monoclinic TeSe5 (space group C2) by PBEsol (remark: without LO-TO splitting) → maximum zone-center phonon frequency (no LO-TO splitting) 205 cm-1
VO2(R), (100) face, 4.5 Å slab by PBEsol → mean distance to the closest neighbouring atom 1.791 Å, slab thickness between the outermost nuclei 4.150 Å, shortest interatomic distance 1.787 Å
(11-20) rhombohedral YInTeSe surface (space group R3m), 6.3 Å slab by PET-OMat-S (machine-learned potential) → surface formation energy 0.5 J/m^2
monoclinic TiSnSe2Te2 (space group Pm), V(Se)^× defect (next to 2 Sn and 1 Ti), relative to the pure elements, supercell of 24 atoms by rev-vdW-DF2 → formation energy 1.1 eV